Simulation summary

Compound, Symmetry, Functional, max. long-lived d moment (PM state) [μ_B], Largest instantaneous d-shell magnetic moment [μ_B], Quasiparticle mass enhancement
VSnS2Te2, P3m1, PBEsol+DMFT, 1.025, 2.129, 2.058
Ta2FeCoPd4, Cmmm, PBEsol+DMFT, 1.911, 2.358, 3.414